First-principles data

At the rev-vdW-DF2//r2SCAN+rVV10 level, the reaction O-AlMeCl* + H2O2 → O-AlCl(OMe)* + H2O (oxidant's insertion; following O-H* + AlMe2Cl → O-AlMeCl* + CH4; the grafted Al is bonded to one O and one OH of the surface) on α-cristobalite SiO2(101) with 4.9 single silanols per nm² (1.63 nm² cell) (remark: not checked against measurements) shows an adsorption energy before reaction (negative if bound) of -0.86 eV, a reaction energy (from the separated reactants to the separated products) of -3.64 eV, a reaction energy (from the separated reactants to the separated products, at the best site found) of -3.80 eV, a reaction energy (from the separated reactants to the adsorbed products, before desorption) of -4.15 eV and a desorption energy of the gaseous product of 0.51 eV.